Calculated properties

tetragonal UCo4B4 (P42/nmc) | r2SCAN meta-GGA | uranium 6d density of states at the Fermi energy per eV per uranium atom 0.21 | uranium 5f density of states at the Fermi energy per eV per uranium atom 1.15 | cobalt 3d density of states at the Fermi energy per eV per cobalt atom 0.40 | boron 2p density of states at the Fermi energy per eV per boron atom 0.13
trigonal ScTi3Sn2C2 (P3m1) | r2SCAN meta-GGA | scandium 3d density of states at the Fermi energy per eV per scandium atom 0.38 | titanium 3d density of states at the Fermi energy per eV per titanium atom 0.69 | tin 5s density of states at the Fermi energy per eV per tin atom 0.022 | tin 5p density of states at the Fermi energy per eV per tin atom 0.19 | carbon 2p density of states at the Fermi energy per eV per carbon atom 0.041